Computed values

Compound; Symmetry; Case; Theory; Remark; Result
substitutional Pt on the S site in freestanding 1T-PtS2 monolayer; -; -; r2SCAN+rVV10 with spin–orbit coupling; such values missed their lab check; "(0/-) charge transition level above the VBM 2.31 eV; (0/-) charge transition level below the CBM -0.29 eV; ε(0/-1) − E_vac -4.29 eV"
amorphous InZnO_x (In/Zn = 1/1); -; "In atom (neighbours O at 2.13, 2.17, 2.18, 2.20, 2.21 and 2.58 Å; nearest metal Zn at 2.97 Å; 4.7 Å from the defect) at an O vacancy (charge +1; the missing O was bonded to 1 In and 2 Zn; nearest metals Zn at 1.7 Å, Zn at 1.9 Å, In at 2.1 Å, Zn at 3.4 Å and Zn at 3.5 Å)"; HSE06 on r2SCAN geometries; "not checked against measurements; a learned potential made the glass; this method's Ga and In couplings were 30 to 70% too small in two measured radicals; the isotropic part lacks core polarization; this form is never the stable one in HSE06"; "¹¹⁵In hyperfine tensor average (Axx + Ayy + Azz)/3 46.8 MHz; principal hyperfine parameter Aii of ¹¹⁵In (smallest in magnitude) 45.9 MHz; principal value of A(¹¹⁵In) with the second-largest magnitude 46.1 MHz; ¹¹⁵In HFCC (largest-magnitude principal component) 48.3 MHz"
a-InGaZnO4 at a low density of 4.75 g/cm³; -; "In atom (neighbours O at 2.12, 2.13, 2.18 and 2.32 Å; nearest metal Ga at 2.97 Å; 1.69 Å from the defect) with the most spin in its sphere at an O vacancy holding one H (charge 0; as H on metal; the missing O was bonded to 1 In, 1 Ga and 1 Zn; nearest metals In at 1.7 Å, Zn at 2.2 Å, Zn at 3.2 Å, In at 3.4 Å and Ga at 3.4 Å)"; LAK on r2SCAN geometries; "a learned potential made the glass; this form is never the stable one in HSE06"; "s-projected atomic spin population (PAW sphere) 0.184 electrons; p-electron spin moment of the atom within its PAW sphere 0.099 electrons; d spin density integrated over the atom's PAW sphere -0.005 electrons"
AbA/CaC/AcA/CbC-stacked 4-layer WS2; -; sites lettered from the bottom, anions in capitals; rev-vdW-DF2; not checked against measurements; "average electrostatic potential at the atoms of layer 2 relative to those of layer 1 (layers numbered from the bottom) 68.3 mV; average electrostatic potential at the atoms of layer 3 relative to those of layer 2 (layers numbered from the bottom) 0.0 mV; average electrostatic potential at the atoms of layer 4 relative to those of layer 3 (layers numbered from the bottom) -68.3 mV"
trigonal Al3Cu2; P-3m1; r2SCAN structure; DFT (r2SCAN); -; average Fermi velocity 10.9 ×10⁵ m/s
O2* → 2 O* on acac-precovered Rh(111) (1.3 acac/nm²); -; 1.57 nm² cell, acac: acetylacetonate; harmonic transition-state theory on optB88-vdW//rev-vdW-DF2; "the same calculation in rev-vdW-DF2 missed its lab check on clean surfaces' barriers; any barrier to entering the layer is left out"; log₁₀ of the reaction probability per gas-surface collision at 300 °C, without blocking by the layer 0.0
the reaction CH2C(O)CHCC* → CCCHCO* + CH2* on Ru(10-11); -; -; rev-vdW-DF2; not checked against measurements; energy change of the surface reaction, each species adsorbed on its own 0.11 eV
α-cristobalite SiO2(101) with 4.9 single silanols per nm²; -; reaction OH* + aniline → NHPh* + H2O (surface group's replacement), 1.63 nm² cell; transition-state theory on ωB97M-V//r2SCAN+rVV10; not checked against measurements; "log10 k (s⁻¹) for barrier crossing from the adsorbed state, 300 °C -3.2; log10 k (s⁻¹) for barrier crossing from the adsorbed state, 400 °C -0.9"
an O vacancy with added 2 F near the interface of amorphous HfO2 on amorphous InGa3Zn2O8; -; 6.3 Å into the amorphous InGa3Zn2O8 from interface 1; HISS; "one site in one model; shallow levels aren't counted"; only stable charge state within the gap of amorphous InGa3Zn2O8 0.00 e
TiN(111), with a full layer of O in the places of the next N, and H on one O in three, carrying the product of O-H* + RuCp2 → O-Ru(C5H5)* + CpH; -; H2 adsorbed, 0.93 nm² cell; r2SCAN+rVV10; -; "minimum interatomic distance between H of the adsorbed molecule and O of the substrate surface 2.50 Å; net molecular charge in the adsorbed state (Bader partitioning) 0.00 e"
In-doped wurtzite AlN with In on 16.7% of cation sites; -; (0001) film at 0% biaxial strain, one quasi-random Al40In8N48 cell; r2SCAN+rVV10; -; "volume/cation 22.22 Å³; axial ratio c/a 1.608; u_avg (wurtzite internal parameter) 0.3806; (σxx + σyy)/2 with z along the plane normal, tensile positive 0.0 GPa"
clean (0001) surface of β-Si3N4; -; "surface Si atom (bonded to 3 N, and to C of the adsorbate; 0.2 Å below the adsorbate-free surface's top heavy atom; one of 3 alike) beside reacted GaMe3 (split into Ga (on N) and 3 × CH3 (on Si)), coverage 0.67 per nm²"; PBEsol ΔSCF on r2SCAN+rVV10 geometries; "its lab check passed, but had no case like this; the surface is metastable, as it has a lower form; other products may be lower"; "Si 2p3/2 XPS binding energy referred to the vacuum level of the surface before adsorption and calibrated to a single measured peak 106.92 eV; ΔBE(Si 2p3/2) vs. the substrate peak 0.19 eV"
asymmetric 50.1° grain boundary (2 -3 0)/(-2 8 -7) (Σ39) in bcc Mo; -; -; DFT (r2SCAN); not checked against measurements; grain boundary energy 2.18 J/m^2
gas-phase bond fission of CCl3Br yielding CCl3 + Br; -; -; PBE0-D3(BJ)//ωB97X-D3(BJ); not checked against measurements; energy required to break the bond at T = 0 K 2.13 eV
Zn-Ti co-doped wurtzite AlN with 16.7% Zn and 16.7% Ti on the cation sites; -; (0001) film at +1% biaxial strain, one quasi-random Al32Zn8Ti8N48 cell; DFT (r2SCAN); not checked against measurements; c-axis longitudinal acoustic velocity with piezoelectric stiffening 8.86 km s⁻¹
monoclinic (P21/c) ZrO2 with Gd on 6.25% of the cation sites and compensating vacancies on 1.56% of the O sites; -; clamped to the polar phase's (111) plane at +2% biaxial strain, in its own lowest orientation, one quasi-random Zr30Gd2O63 cell; HSE06 on r2SCAN+rVV10 geometries; not checked against measurements; relative energy with respect to the ferroelectric Pca2_1 film -3.8 meV per formula unit
N_P substitutional impurity in free-standing 2D black phosphorus (phosphorene); -; -; hybrid DFT (HSE06); such sites, shapes and spins missed their lab check; "total magnetic moment (spin only) in charge state 0 0.0 Bohr magnetons; minimum N–P distance for defect charge 0 1.76 Å; net atomic charge of N from Bader analysis, charge state 0 -2.00 e"
aminated monoclinic HfO2(001) slab (bridging NH2: 3.8 nm⁻², bridging OH: 3.8 nm⁻²) with 5.7 HCl nm⁻² adsorbed; -; removal of one surface atom as HfCl4(g), 1.05 nm² cell; HSE06//r2SCAN+rVV10; "not checked against measurements; a rebuilt layer, which a real surface needn't reach; an upper bound; the starting surface has a lower form"; ΔE_removal at the most favorable site found, with any ligands drawn from the surface 3.03 eV
rock-salt TaC; -; averaged over orientations, single crystal with fully diffuse surfaces; RPBE + a Boltzmann size-effect model; "not checked against measurements; its bulk resistivity comes from a calculation that missed its lab check; the phonons aren't converged"; "film resistivity ρ at t = 5 nm, T = 295 K 25.4 μΩ·cm; film resistivity ρ at t = 10 nm, T = 295 K 21.6 μΩ·cm; film resistivity ρ at t = 20 nm, T = 295 K 19.9 μΩ·cm; film resistivity ρ at t = 50 nm, T = 295 K 18.9 μΩ·cm"
gas-phase dissociation InH2(NHtBu)⁺ → InH(NHtBu)⁺ + H; -; -; ωB97M-V//ωB97X-D3(BJ); not checked against measurements; 0 K dissociation energy 1.61 eV
a shorted capacitor of wurtzite AlN (0001) between NbO2-ended SrNbO3(001) electrodes; -; 8 cation planes thick, cubic perovskite SrNbO3 strained to fit the film, abrupt single-domain model; PBEsol with a finer k-mesh on r2SCAN+rVV10 geometries; "the same calculation in HSE06 missed its lab check; the electrode is strained by up to 5.7%; an electrode reconstructed"; "Schottky barrier for electrons ΦBn (P away from the contact) 2.13 eV; electron SBH at the interface on the head side of the polarization vector 1.76 eV; hole injection barrier at the electrode from which the polarization points away 2.08 eV; hole Schottky barrier height with polarization pointing toward the interface 2.45 eV"
EI fragmentation pathway PN + e⁻ → P⁺ + N + 2e⁻ (gas phase); -; parent molecule: phosphorus mononitride; PBE0-D3(BJ)//ωB97X-D3(BJ); not checked against measurements; thermochemical onset at 0 K 16.42 eV
polar orthorhombic (Pca2_1) ZrO2, Y on 6.25% of cation sites, Sc on 6.25% of cation sites, compensating O vacancies on 3.12% of O sites; -; stress-free, one quasi-random Zr28Y2Sc2O62 cell, uniform polarization reversal with oxygen crossing the cation planes, through Pbcm; DFT (PBEsol); "not checked against measurements; a more distorted form of the stress-free polar phase is lower"; "polarization reversal barrier 141.8 meV per formula unit; energy of the polarization-reversed state with respect to the starting state, for a fixed dopant arrangement -2.2 meV per formula unit; ferroelectric polarization Ps along c, half of the total reversal 2P_s 70.1 μC/cm2"
vacuum-separated Hf0.5Zr0.5O2 (110) slab containing 8 cation planes and constructed from the non-centrosymmetric orthorhombic structure (space group Pca2_1); -; polar axis c, Hf and Zr in alternate planes, with 3 × (O replaced by 2 F) on each face per 37 Å² cell; r2SCAN+rVV10; "not checked against measurements; it may have no barrier to the lower form; only metastable; the k-mesh can miss a band edge"; "two-surface average ionization energy (IE) 9.82 eV; E_vac − E_CBM averaged over both faces 5.14 eV; computed energy gap (counting any surface states) 4.68 eV"
the aqueous conversion of [Si(C2O4)2(H2O)2] (octahedral, singlet, ligand bound by 4 carboxyl O) to [Si(C2HO4)(C2O4)(OH)(H2O)2] (octahedral, singlet, ligand bound by 3 carboxyl O, protonated at carboxyl O); -; "balanced by liquid water; ligand, in any protonation state: oxalate"; r2SCAN-D4/SMD//B3LYP-D4 with no outer waters; not checked against measurements; standard ΔG at 25 °C 17.9 kJ mol⁻¹
interstitial H in a stack of amorphous SiO2 between Ru(0001) electrodes with 1.1 more O per nm²; -; 6.2 Å from the electrode's outer plane at interface 1, in the amorphous SiO2, 10.5×10¹³ per cm²; LAK; "one site in one model; the defect moves or rebonds away from this site"; "number of electrons transferred from the defect to the electrode (Bader) -0.63; Bader charge on H -0.72 e"
amorphous Ga2O3; -; "Ga atom (with a share of the trapped electrons; neighbours O at 1.89, 1.98, 2.03 and 2.04 Å; nearest metal Ga at 2.45 Å; 1.5 Å from the defect) at an O vacancy (charge 0; the missing O was bonded to 3 Ga; nearest metals Ga at 1.4 Å, Ga at 1.5 Å, Ga at 2.3 Å, Ga at 3.2 Å and Ga at 3.6 Å)"; DFT (r2SCAN); "such values missed their lab check; a learned potential made the glass"; "quadrupole interaction constant C_Q of the ⁷¹Ga nucleus -23.6 MHz; EFG asymmetry parameter η 0.79"
vacuum-separated Hf0.5Zr0.5O2 (001) slab containing 6 cation planes and constructed from the non-centrosymmetric orthorhombic structure (space group Pca2_1); -; polar axis c, Hf and Zr in alternate planes, 1×2 cell, with 2 × (OH⁻ added on the positive face and H⁺ added on the negative face), doped with 1 Ti for Hf per 53 Å² cell, dopants in the outermost cation layer at the polarization's positive face; one-shot HSE06 on r2SCAN+rVV10 orbitals and geometries; not checked against measurements; ΔE_sol (host + rutile TiO2 → doped host + monoclinic HfO2) -0.645 eV per Ti
gas-phase ion-pair formation e⁻ + 1,4-C6H4(NH2)2 → C6H7N2⁺ (SMILES [NH]c1ccc(N)cc1) + H⁻ + e⁻; -; parent molecule: 1,4-diaminobenzene; r2SCAN-D4//ωB97X-D3(BJ); not checked against measurements; thermochemical onset at 0 K 9.56 eV
amorphous In2O3; -; "O atom (bonded to 5 In; to 4 In without the defect; 3.71 Å from the defect) at an O vacancy holding one H (charge +1; as H on metal; the missing O was bonded to 4 In; nearest metals In at 2.0 Å, In at 2.5 Å, In at 2.6 Å, In at 3.0 Å and In at 3.7 Å)"; DFT (r2SCAN); "not checked against measurements; a learned potential made the glass; without the cell's charged background, about 0.2 eV higher per unit of positive charge; with the core hole its sign may differ"; "O 1s binding energy shift without final-state effects, relative to the O average in the defect-free film 0.01 eV; ΔEB(O 1s, initial state) with respect to the same site in the defect-free cell 0.03 eV"
clean (10-10) facet of wurtzite-structure ZnO; -; reaction ZnCl2(py)* + 2 H* (on O) → Zn vacancy holding 2 H + ZnCl2(py)(g) (py = pyridine) at a top Zn atom (originally bonded to 3 O), 1.34 nm² cell; HSE06-D3(BJ)//r2SCAN+rVV10; "not checked against measurements; a state may be metastable"; desorption energy (E_des) of the etch product 3.27 eV
oxidation of the Si–Ge bond in the SiGe cluster model SiF3-GeH3 by HO2⁻ in water; -; 3 further explicit waters, etchant at 1 mol/L, multistep oxidation; LC-ωPBE-D3(BJ)/SMD//B3LYP-D4; this method missed its lab check; "Gibbs free energy of the reactant complex relative to the separated reactants at 25 °C 22.5 kJ mol⁻¹; Gibbs free energy of the intermediate (adduct) relative to the separated reactants at 25 °C -48.3 kJ mol⁻¹; G_rel of TS2 (Ge–O formation, Si–Ge and O–O scission, H-transfer, 25 °C, zero at isolated reactants) 14.3 kJ mol⁻¹; relative Gibbs energy of the post-reaction complex (25 °C, separated reactants as zero) -523.4 kJ mol⁻¹"